DFT results

Formula; Case; Theory; Remark; Quadrupole coupling C_Q of ⁶⁷Zn [MHz]
amorphous gallium-zinc oxide (1:5 Ga:Zn); "Zn atom (bonded to 4 O; 3.90 Å from the defect) at interstitial H (charge -1; as a hydroxyl; nearest metals Zn at 2.4 Å, Zn at 2.5 Å, Zn at 2.6 Å, Zn at 2.6 Å and Zn at 2.8 Å)"; LAK on r2SCAN geometries; "such values missed their lab check; a learned potential made the glass; it may ionize in a larger cell; metals trap two of the electrons, and in HSE06 such forms are almost never as stable as charge +1; includes a lasting rearrangement of the glass; the sign means little, as η is near 1"; 24.7